DFT results

When Sc3MgPt2 (Pmc21) is calculated with r2SCAN, the formation energy from the elements is -1.0 eV atom⁻¹.
When CrFePt6 (P4/mmm) is calculated with r2SCAN, the formation energy from the elements is -0.3 eV atom⁻¹.
When rhombohedral Na2AgInBr6 (R3, rhombohedral) is calculated with r²SCAN+rVV10, the formation energy from the elements is -1.2 eV atom⁻¹.
We ran r²SCAN+U on rhombohedral Mn2Fe3Nb(PO4)6 (R3, rhombohedral) and found that its formation energy from the elements is -2.4 eV atom⁻¹.
When CrMnRuSn (F-43m) is calculated with r2SCAN, the formation energy from the elements is -0.2 eV atom⁻¹.
We ran r²SCAN+U on monoclinic RbNp(PO4)2 (C2/m, monoclinic) and found that its formation energy from the elements is -2.7 eV atom⁻¹.
When VNiSb (P4/nmm) is calculated with r2SCAN, the formation energy from the elements is -0.3 eV atom⁻¹.
We ran r2SCAN on monoclinic Ni3BAs (C2/m, monoclinic) and found that its formation energy from the elements is -0.2 eV atom⁻¹.
When monoclinic Nd3IrO7 (P2_1/c, monoclinic) is calculated with r2SCAN, the formation energy from the elements is -2.8 eV atom⁻¹.
We ran r²SCAN+rVV10 on orthorhombic RbEuCl3 (Pnma, orthorhombic) and found that its formation energy from the elements is -2.6 eV atom⁻¹.
We ran r2SCAN on rhombohedral Sr2Cu6GaAl (R-3m, rhombohedral) and found that its formation energy from the elements is -0.1 eV atom⁻¹.
When rhombohedral MgCo2Sn4 (R-3m, rhombohedral) is calculated with r2SCAN, the formation energy from the elements is 0.0 eV atom⁻¹.
We ran r²SCAN+U on triclinic Fe5O(PO4)3 (P-1, triclinic) and found that its formation energy from the elements is -2.1 eV atom⁻¹.
We ran r2SCAN on Sc3TiC2Se2 (P3m1) and found that its formation energy from the elements is -1.3 eV atom⁻¹.
When Nb2V3P2 (C2/m) is calculated with r2SCAN, the formation energy from the elements is -0.8 eV atom⁻¹.
When trigonal KRhZnH6 (P312, trigonal) is calculated with r2SCAN, the formation energy from the elements is -0.2 eV atom⁻¹.
When LaMgAuGa (F-43m) is calculated with r2SCAN, the formation energy from the elements is -0.6 eV atom⁻¹.
We ran r2SCAN on tetragonal Nb2RhPt (P4/mmm, tetragonal) and found that its formation energy from the elements is -0.6 eV atom⁻¹.
We ran r²SCAN+rVV10 on rhombohedral Ca4CeTh3As8 (R-3m, rhombohedral) and found that its formation energy from the elements is -1.6 eV atom⁻¹.
We ran r2SCAN on monoclinic RbNa2PtF8 (P2/m, monoclinic) and found that its formation energy from the elements is -2.2 eV atom⁻¹.
When rhombohedral Pr2Rh3Ge (R-3m, rhombohedral) is calculated with r2SCAN, the formation energy from the elements is -0.8 eV atom⁻¹.
When hexagonal CaLa2Au6 (P6/mmm, hexagonal) is calculated with r2SCAN, the formation energy from the elements is -0.8 eV atom⁻¹.
When Sr2MnO4 (P21/c) is calculated with r²SCAN+U, the formation energy from the elements is -2.6 eV atom⁻¹.
When La2Ni2Au (Cmmm) is calculated with r2SCAN, the formation energy from the elements is -0.5 eV atom⁻¹.